At the HSE06 on r2SCAN geometries level, an O atom (neighbours Ga at 1.91 Å (which has 3 O), Zn at 1.93 Å (4 O), Zn at 2.02 Å (3 O), Zn at 2.09 Å (4 O); 2.68 Å from the defect) at an O vacancy holding one H (charge -1; as H on metal; the missing O was bonded to 1 In, 1 Ga and 1 Zn; nearest metals In at 1.5 Å, Ga at 1.7 Å, Zn at 1.9 Å, Zn at 3.4 Å and Zn at 3.4 Å) in low-density a-InGaZnO₄ (ρ = 5.24 g/cm³) (remark: such values missed their lab check; a learned potential made the glass; metals trap two of the electrons, and in HSE06 such forms are almost never as stable as charge +1) shows a ¹⁷O quadrupole coupling C_Q (eQV_zz/h) of -3.14 MHz and an asymmetry parameter η of the electric field gradient tensor of 0.32.